First-principles data

HSE06 on r2SCAN+rVV10 geometries predicts that wurtzite GaN doped with 33.3% Y on the cation sites (zero stress, single Ga$_{32}$Y$_{16}$N$_{48}$ SQS, homogeneous polarization switching via the nonpolar h-BN-like phase) (remark: not checked against measurements) has a switching barrier of 252.6 meV per formula unit.
harmonic transition-state theory on optB88-vdW//rev-vdW-DF2 predicts that the reaction CH3C(CH2)(CH3)N* → CH3C(CH2)CH3* + N* on Mo/Si-terminated tetragonal MoSi2(110) (remark: the same calculation in rev-vdW-DF2 missed its lab check on barriers) has a log10 of the forward rate constant in s⁻¹ (200 °C) of 8.3, a log10 of the forward rate constant in s⁻¹ (300 °C) of 9.2, a log10 of the forward rate constant in s⁻¹ (400 °C) of 9.8 and a log10 of the backward rate constant in s⁻¹ (300 °C, per site at unit coverages) of 6.3.
r2SCAN predicts that the 24 In atoms in amorphous InGaZnO$_{4}$ quenched at 270 K/ps (quenched, defect-free, sample ID 3) (remark: such values missed their lab check, which had only other elements; a learned potential made the glass) has a mean size of the quadrupole coupling C_Q of ¹¹⁵In (over all) of 222 MHz, a mean size of the quadrupole coupling C_Q of ¹¹⁵In (over the 12 bonded to 5 O) of 248 MHz and a mean size of the quadrupole coupling C_Q of ¹¹⁵In (over the 12 bonded to 6 O) of 195 MHz.
r2SCAN+rVV10//rev-vdW-DF2 predicts that the reaction CH3C(CH3)OH* → CH3C(CH3)O* + H* on Ni(111) (remark: not checked against measurements) has a reaction energy (each species adsorbed separately) of -0.69 eV.
transition-state theory on RPBE with r2SCAN+rVV10's prefactor gives a Mo monomer on Cu(110) (remark: the same calculation in r2SCAN+rVV10 missed its lab check on barriers; the adatom is metastable, as it's lower once it enters or rearranges the surface; functionals disagree on its spin) a rate per path of hopping in the second easiest direction (25 °C) of 6.4e-09 s⁻¹, a rate per path of hopping in the second easiest direction (100 °C) of 9.4e-05 s⁻¹, a rate per path of hopping in the second easiest direction (250 °C) of 5.3 s⁻¹ and a rate per path of hopping in the second easiest direction (400 °C) of 2300 s⁻¹.
RPBE//rev-vdW-DF2 gives adsorbed HCHO on Si-terminated CoSi$_{2}$(111) (remark: the same calculation in rev-vdW-DF2 missed its lab check) an adsorption energy (negative if bound) of -0.52 eV and a formation energy (against CH4(g), H2O(g) and H2(g)) of 1.85 eV.
r2SCAN+rVV10 predicts that methoxo(methyl)bis(methylcyclopentadienyl)hafnium adsorbed on a full inhibitor layer of (dimethylamino)trimethylsilane (bound by SiMe3(NMe2) + H* → SiC3H9* + C2H7N; 2.5 per nm²) on amorphous HfO2 with 6.7 OH per nm² (1.19 nm² cell) (remark: not checked against measurements; includes a rearrangement of the surface; one patch of a glass that a learned potential made) has a molecular adsorption energy (negative if bound) of -0.82 eV.
ωB97M-V without VV10//ωB97X-D3(BJ) predicts that gaseous GaS (name: gallium monosulfide) (remark: not checked against measurements) has a mean static electronic polarizability of 8.72 Å³.
rev-vdW-DF2 predicts that the cyclo[CH$_{2}$CH$_{2}$CH$_{2}$CH$_{2}$CHCH] surface species on platinum (111) (remark: this method missed its lab check) has an adsorption energy (negative if bound) of -1.50 eV and a formation energy (against CH4(g) and H2(g)) of 3.73 eV.
PBEsol gives TiO$_{2}$ (rutile phase, 8-f.u. supercell, 1 Ti replaced with Zr) ((001) thin film at an equibiaxial strain of 0%, C2/m phase, axes of the rutile prototype with a ≤ b) (remark: not checked against measurements) a lattice constant a of 4.634 Å, a lattice constant b of 4.634 Å, a lattice constant c of 2.981 Å, a volume per formula unit of 32.01 Å³ and a largest deviation of a cell angle from 90° of 0.8 degrees.
r2SCAN (VASP) predicts that substitutional S on the Ge site at the (111) intrinsic stacking fault in Ge in Fd$\bar{3}$m (in the q = 0 charge state) (remark: not checked against measurements; the reference site may not be converged; a lower structure may be missing) has a segregation energy (on the site nearest the fault plane, negative if bound) of -0.278 eV and a change in the fault energy per 1% of sites (estimated for a dilute random solution) of -14.3 mJ/m².
HSE06 ΔSCF on r2SCAN+rVV10 geometries predicts that an O atom (in a molecule with no bond to the surface; bonded to C; accepting 2 H bonds from O) of intact adsorbed HCOOH on hydroxylated α-Al2O3(0001), with 15.3 bridging OH per nm² (coverage 0.73 per nm²) (remark: not checked against measurements) has a core-level O 1s binding-energy shift (relative to O bonded to C in gaseous HCOOH) of -1.98 eV.
ωB97M-V//PBE0-D3(BJ) gives the gas-phase reaction Bi(NEtMe)3 → Bi(NHMe)(NEtMe)2 + C2H4 (remark: not checked against measurements) a reaction enthalpy at 298 K of 82.6 kJ/mol, a Gibbs energy of reaction at 298 K and 1 bar of 31 kJ/mol, a Gibbs energy of reaction at 500 K and 1 bar of -5 kJ/mol and a Gibbs energy of reaction at 700 K and 1 bar of -41 kJ/mol.
LAK on r2SCAN geometries gives Si (Fd-3m) doped with 1.56 at.% substitutional As (7.7×10²⁰ cm⁻³) (neutral dopants arranged periodically, fixed undoped r2SCAN cell, without spin-orbit interaction) (remark: the same calculation in HSE06 missed its lab check) a theoretical change in the band gap on doping (between the host-like band edges) of -0.016 eV.
RPBE predicts that Sn substituted for Al at the (211) twin boundary of θ-phase CuAl$_{2}$ (A = 0.74 nm² per solute) (remark: not checked against measurements) has a Rice-Wang change in the work of separation per solute atom (negative if embrittling) (solute left where the cleavage finds it) of -0.45 eV.
optB88-vdW//rev-vdW-DF2 gives the cyclo[CH$_{2}$CH$_{2}$CH$_{2}$CH$_{2}$CH$_{2}$CH$_{2}$CHCH] surface species on iridium (211) (remark: the same calculation in rev-vdW-DF2 missed its lab check on binding energies) a harmonic free energy of adsorption at 10 Pa (200 °C) of -0.98 eV, a harmonic free energy of adsorption at 10 Pa (300 °C) of -0.69 eV and a harmonic free energy of adsorption at 10 Pa (400 °C) of -0.41 eV.
LDA on r2SCAN+rVV10 geometries gives the 180° domain wall on (11-20) in wurtzite AlN (the armchair inversion boundary) (remark: not checked against measurements) a wall energy of 309.5 mJ/m² and a barrier for the whole wall to move one step of 293.6 mJ/m².
ωB97X-D3(BJ) gives gaseous Rh(OH)2 (name: dihydroxorhodium) a Rh-O distance (center to ligand) of 1.875 Å and a O-Rh-O angle of 178 degrees.
r2SCAN+rVV10 gives the reaction [C5H6O2]H* + HfCpCl3 → [C5H6O2]Hf(C5H5)Cl2* + HCl (HfCpCl3 = trichloro(cyclopentadienyl)hafnium) at a full inhibitor layer of acetylacetone (enol) (bound by Hacac → C5H7O2* + ½ H2; 2.5 per nm²) on clean ruthenium (0001) surface (1.57 nm² supercell) (remark: not checked against measurements; from a constrained structure, not a true saddle; the products lie above the transition state) a transition-state energy (relative to the separated reactants) of -0.19 eV.
TASK on r2SCAN geometries predicts that the intrinsic stacking fault (ISF) on (111) in GaSb in F$\bar{4}$3m (compressed by 3% perpendicular to the plane, with the work term for that constant stress included, periodic images 48 Å apart) (remark: not checked against measurements; a shift away from the gap comes only from the repetition) has a theoretical band gap narrowing of 0.099 eV, a valence band edge relative to the perfect crystal's of -0.008 eV and a conduction band edge relative to the perfect crystal's of -0.107 eV.
rev-vdW-DF2 predicts that the band of the antisymmetric deformation of CH3 bonded to Ge (2 modes per cell) at the reacting site after the step SiH3CH3(g) → SiH3* + CH3* (at neighbouring atoms of two dimers in one row (bare Ge and bare Ge)) on otherwise H-covered Si(001)-2×1 (2.4 nm² cell) (remark: the product may have lower forms) has a harmonic wavenumber (intensity-weighted mean) of 1402 cm-1.
DD-RSH-CAM predicts that Ge at the B position (GeB) in hexagonal BN has a distance from the Ge atom to its nearest neighbour, N (charge +1) of 1.73 Å, a displacement of the Ge atom from the lattice site (charge +1) of 0.86 Å, a distance from the Ge atom to its nearest neighbour, N (charge 0) of 1.77 Å, a displacement of the Ge atom from the lattice site (charge 0) of 0.67 Å, a distance from the Ge atom to its nearest neighbour, N (charge -1) of 1.86 Å and a displacement of the Ge atom from the lattice site (charge -1) of 0.75 Å.
r2SCAN + Landauer transport gives the Σ29 (520)[001] symmetric tilt grain boundary in fcc Al (remark: this method missed its lab check) a specific resistance of 0.366 fΩ m², a mean electron reflection probability of 34.3 % and a Landauer conductance per area of 0.9382 ×10¹⁵ S/m².
HSE06+rVV10 on r2SCAN+rVV10 geometries predicts that one nickel adatom on free-standing graphene bearing a Stone-Wales defect (remark: not checked against measurements) has a barrier to pass through the sheet from where it lands of 3.54 eV.